DFT results

| Crystal | Symmetry | System | Theory | Remark | Theoretical Eg [eV] |
|---|---|---|---|---|---|
| tetragonal La2 O2 Sn3 Y4 | I4/mmm, #139 | (1 0 1) slab, 9.1 Å thick | DFT (r2SCAN) | doubtful: the gap is so narrow that the bands may be crossed or inverted | 0.06 |